First-principles data

At the r2SCAN on r2SCAN+rVV10 geometries level, 2H-MoS₂:W (P63/mmc, [W] = 7.7×10²⁰ cm⁻³, 4.17% of Mo sites) (neutral dopants periodically arranged in the layered bulk, cell fixed to the undoped r2SCAN+rVV10 one, spin-orbit interaction omitted) (remark: not checked against measurements) shows a shift of the valence band edge on doping (aligned at the host's cores) of 0.002 eV, a spectral weight kept by the valence band edge of 100 %, a share of the valence band edge on W of 2.0 %, a shift of the conduction band edge on doping (aligned at the host's cores) of 0.004 eV, a spectral weight kept by the conduction band edge of 98 % and a share of the conduction band edge on W of 0.6 %.

According to HSE06 on r2SCAN geometries, bismuth-doped diamond (Fd-3m, 3.12% of C sites substituted, 5.5×10²¹ cm⁻³) (periodic dopants in charge state q = 0, undoped lattice parameters from r2SCAN, w/o SOC) (remark: not checked against measurements; dopant states pin the Fermi level, so the carrier count is an estimate) has a shift of the valence band edge on doping (aligned at the host's cores) of 0.578 eV, a spectral weight kept by the valence band edge of 63 %, a share of the valence band edge on Bi of 16 %, a shift of the conduction band edge on doping (aligned at the host's cores) of -0.312 eV, a spectral weight kept by the conduction band edge of 85 % and a share of the conduction band edge on Bi of 15 %.